Simulation summary

Compound  Space group  Case  Functional  Remark  Result
cleavage of the NiPr2–H bond in gas-phase HNiPr2  -  parent molecule: diisopropylamine  ωB97M-V//ωB97X-D3(BJ)  not checked against measurements  bond strength (BDE, 0 K) 3.97 eV
zinc-blende GaP  F-43m  P on Ga's site, charge +2, Td symmetry  HSE06 at r²SCAN's lattice  further local modes may be missing  average P–P bond length over 4 bonds to the defect P in a 64-site supercell with one k-point 2.245 Å
amorphous Si3N4 surface with 4.3 NH2 and 4.3 NH groups per nm²  -  Br atom (in Br3Hf; bonded to Hf) of reacted HfBr4 (split into Br3Hf (on N) and Br (on Si)), adsorbed at a surface density of 0.86 × 10¹⁴ per cm²  HSE06 ΔSCF on r²SCAN+rVV10 geometries  not checked against measurements; one small patch, and a learned potential made the glass; the surface is metastable, as it has a lower form; other products may be lower  chemical shift ΔE_b of the bromine 3d5/2 binding energy relative to bromine bonded to hafnium in HfBr4 vapour -3.56 eV
InGaZnO4 in a low-density amorphous state at 5.24 g/cm³  -  96 O atoms, quenched, defect-free, sample ID 7  r2SCAN  not checked against measurements; a learned potential made the glass  initial-state O 1s core-electron binding energy (CEBE) relative to the mean of all O atoms, averaged across the 8 with bonds to 2 In and 2 Zn -0.04 eV; initial-state O 1s core-electron binding energy (CEBE) relative to the mean of all O atoms, averaged across the 10 with bonds to 1 In and 2 Ga 0.28 eV; average initial-state O 1s binding energy shift of the 20 atoms coordinated by 1 In, 1 Ga and 1 Zn relative to the overall O average -0.11 eV; average initial-state O 1s binding energy shift of the 5 atoms coordinated by 1 In, 1 Ga and 2 Zn relative to the overall O average 0.18 eV; initial-state O 1s core-electron binding energy (CEBE) relative to the mean of all O atoms, averaged across the 4 with bonds to 1 In and 2 Zn -0.66 eV
wurtzite GaN  P63mc  Na on Ga's site, net spin 3 μB at charge +1 and 2 μB at charge 0  HISS  the spin is unsure; such barriers missed their lab check, and real ones can be far lower  E_b (Marcus), electron capture, q = +1 2.31 eV; Marcus barrier height for hole trapping at the defect with charge 0 0.00 eV
CH2CCHCCH2 on the Al-terminated (001) surface of θ-phase CuAl2  -  -  rev-vdW-DF2  this method missed its lab check  ΔE_form (ref. CH4(g) and H2(g)) 5.14 eV
alpha-quartz SiO2  P3_221  Mg_Si–Vac_O, charge -1, spin 1/2, about C1 symmetry, nucleus: Mg with 3 O at 1.82 to 1.85 Å, part of the defect, 3.22 Å from the atom with the most spin  r²SCAN on HSE06 geometries  the isotropic part lacks core polarization  isotropic HFCC of magnesium-25 -2.62 MHz; anisotropic ²⁵Mg hyperfine coupling constant b (A∥ = a + 2b) -0.80 MHz
AlCl3 adsorbed on fluorinated monoclinic HfO2(001) with 7.6 bridging F per nm²  -  adsorbed as the whole molecule, 0.95 per square nanometre  ωB97M-V//r²SCAN+rVV10  not checked against measurements; one of several forms of this termination; the surface is metastable, as it has a lower form  adsorption energy with respect to 1/2 Al2Cl6(g) -1.80 eV
a free-standing (112) film of 8 cation layers cut from tetragonal (P42/nmc) ZrO2  -  indexed on a 3.6 × 3.6 × 5.2 Å cell, 1×2 cell, bare  r²SCAN+rVV10  not checked against measurements; it may have no barrier to the lower form; only metastable  effective CN in cation plane 1, counted from the surface of higher vacuum energy 5.1; effective CN in cation plane 2, counted from the surface of higher vacuum energy 5.9; effective CN in cation plane 3, counted from the surface of higher vacuum energy 6.7; effective CN in cation plane 4, counted from the surface of higher vacuum energy 6.8; effective CN in cation plane 5, counted from the surface of higher vacuum energy 6.5; effective CN in cation plane 6, counted from the surface of higher vacuum energy 6.8
elementary step cyclo[C(CH(CH2)(CH3))CHCHC(CH3)CHCH]* -> cyclo[C(C(CH2)(CH3))CHCHC(CH3)CHCH]* + H* on the Ru(10-15) surface  -  -  rev-vdW-DF2  -  stretched C-H bond length in the TS geometry (bond breaking) 1.47 Å; TS imaginary mode frequency with a frozen slab (absolute value) 639 cm⁻¹; q_ads(TS), net Bader charge -0.49 e; zero-point energy correction to the forward activation energy -0.15 eV
(100) silicon with a 2×1 dimer reconstruction and every dimer atom singly H-terminated  -  etch step (*Si)2(*SiH)SiF + HF(g) + H2O(g) → (*Si)2SiF2 + *SiH2 + H2O(g) (HF breaking the Si-Si dimer bond, with H2O as the proton's relay; doped with As; As in place of a subsurface Si, two bonds from the site), cell area 1.18 nm²  r²SCAN+rVV10  a state is metallic, and so sensitive to the k-mesh; for very heavy doping, and the dopant's effect is uncertain by about 0.1 eV  zero-point vibrational energy (ZPVE) correction to the reaction energy, with reactants and products at infinite separation 0.04 eV
bcc W(100) roughened by a compact island of about half a monolayer of its own atoms  -  A = 161 Å² per surface cell  LAK + Boltzmann transport  the same calculation in r2SCAN missed its lab check; the bare face reconstructs in this cell  1 - p (0 for a specular surface) 0.854; resistivity increase due to surface scattering times film thickness, per surface, for thick films 19.57 μΩ cm nm
corundum (Al2O3)  -  C_O–Ga_Al, charge state -1, C1 symmetry  HSE06 at r²SCAN's lattice  -  C-Ga bond distance at the defect site 1.855 Å
Nb(CO)2* dissociation to Nb(CO)* + CO* on NbSi2(10-12)-Si  -  -  optB88-vdW//rev-vdW-DF2  this method puts whole depositions too far uphill; the surface itself rearranges  reaction energy at infinite separation of the adsorbed species -0.11 eV
an isolated pair of neutral Tc and La atoms  -  lowest electronic state found, relative to the separate atoms  scalar-relativistic PBE0  not checked against measurements  potential energy of interaction with the atoms 1.4 Å apart 32.45 eV; potential energy of interaction with the atoms 1.5 Å apart 17.34 eV; potential energy of interaction with the atoms 1.6 Å apart 7.936 eV; potential energy of interaction with the atoms 1.8 Å apart -1.014 eV; potential energy of interaction with the atoms 2 Å apart -3.648 eV
acid hydrolysis of the Ge–O bond in the GeO2 cluster model Ge(OH)2F-OGe(OH)3 by aqueous H3O⁺  -  associative pathway, 3 additional explicit waters, etchant concentration 1 mol/L  ωB97M-V/SMD//B3LYP-D4  this method missed its lab check; probably too high, as the hydronium must stay beside the bond  ΔG(separated reactants → reactant complex) at 25 °C 26.5 kJ mol⁻¹; Gibbs energy of activation Δ‡G for TS1 measured from the isolated reactants (formation of the Ge-O bond, 25 °C) 42.2 kJ mol⁻¹; Gibbs free energy of the first intermediate (adduct) relative to the separated reactants at 25 °C 24.5 kJ mol⁻¹; relative Gibbs energy of TS2 (hydrogen transfer, 25 °C, separated reactants as zero) 40.4 kJ mol⁻¹; relative free energy at 25 °C of the adduct formed as the second intermediate, with the sum of the isolated reactants set to zero 38.1 kJ mol⁻¹; Gibbs free energy change for forming the third intermediate (adduct) from the isolated reactants at 25 °C 32.2 kJ mol⁻¹